First-principles data

When RhAg5Au3 (space group Imm2) is calculated with r2SCAN meta-GGA, the density of states N(E) averaged over approximately EF ± 0.4 eV is 0.458 states/eV per atom and the E_mix (ref. RhAu8 and RhAg8, both I4/mmm) is -53.06 meV/atom.

We ran HSE06 hybrid DFT on Sn substituting for Al (next to 8 Al and 4 Zr) in ZrTi2Al5 (space group I4/mmm) (1 in 25) and found that its density of states N(E) averaged over approximately EF ± 0.4 eV is 0.367 states/eV per atom.

We ran HSE06 hybrid DFT on Mo-site Ge (GeMo) (site 1 of 2) in MoN (space group #194) (sublattice concentration 1/16) and found that its density of states N(E) averaged over approximately EF ± 0.4 eV is 0.319 states/eV per atom.

When MgScNi4 (space group F-43m) is calculated with r2SCAN+rVV10, the density of states N(E) averaged over approximately EF ± 0.4 eV is 0.785 states/eV per atom.

We ran DFT (PBEsol) on ordered Sr0.5Ca0.5Sn3 (space group #166) and found that its density of states N(E) averaged over approximately EF ± 0.4 eV is 0.459 states/eV per atom.

We ran HSE06 hybrid DFT on a neutral C interstitial in Ag9Al2Sn (space group P4/mmm) (24-atom cell) and found that its density of states N(E) averaged over approximately EF ± 0.4 eV is 0.243 states/eV per atom.

We ran DFT (PBEsol) on N-site O (ON) in InSm3N (space group #221) (sublattice concentration 1/8) and found that its density of states N(E) averaged over approximately EF ± 0.4 eV is 4.154 states/eV per atom, its spin polarization near the Fermi level is 83.76 %, its net spin magnetization integrated over the cell is 137.7 μ_B and its maximum atom-resolved spin moment is 5.382 μ_B.

When Ga5Zn2Ba (space group #71) is calculated with HSE06 hybrid DFT, the density of states N(E) averaged over approximately EF ± 0.4 eV is 0.238 states/eV per atom.

We ran r2SCAN+rVV10 on Mn-site Fe (FeMn) in RhMnHf2 (space group #123) (sublattice concentration 1/8) and found that its density of states N(E) averaged over approximately EF ± 0.4 eV is 0.340 states/eV per atom.

We ran r2SCAN meta-GGA on Ga substituting for Au (4-fold site) in Ni3Au3Te8 (space group R-3m) (1 in 6) and found that its density of states N(E) averaged over approximately EF ± 0.4 eV is 0.601 states/eV per atom.

When Sr2ScZrO6 (space group P21/c) is calculated with DFT (PBEsol), the density of states N(E) averaged over approximately EF ± 0.4 eV is 0.887 states/eV per atom, the VRH shear modulus G is 66.58 GPa, the VRH Young's modulus is 172.1 GPa, the VRH Poisson's ratio is 0.293, the longitudinal acoustic velocity (polycrystalline average) is 6.745 km/s and the S-wave velocity of the polycrystalline material is 3.651 km/s.

We ran DFT (PBEsol) on the neutral Rh vacancy (VRh) in Ga5RhSc (space group #123) (28-site supercell) and found that its density of states N(E) averaged over approximately EF ± 0.4 eV is 0.345 states/eV per atom.

When CuY5Te4 (space group #87) is calculated with HSE06 hybrid DFT, the density of states N(E) averaged over approximately EF ± 0.4 eV is 0.425 states/eV per atom.

We ran mBEEF on the neutral O vacancy (VO) (next to 1 Ir and 1 W) in WIrO5 (space group #38) (28-site supercell) and found that its density of states N(E) averaged over approximately EF ± 0.4 eV is 0.317 states/eV per atom.

We ran MS-B86bl on a neutral H interstitial (H(i)) in NbZr3C4 (space group #65) (32-site supercell) and found that its density of states N(E) averaged over approximately EF ± 0.4 eV is 0.244 states/eV per atom.

When the neutral Sb vacancy (VSb) (5-fold site) in Pd4Sr3Sb4 (space group #71) (33-site supercell) is calculated with HSE06 hybrid DFT, the density of states N(E) averaged over approximately EF ± 0.4 eV is 0.392 states/eV per atom.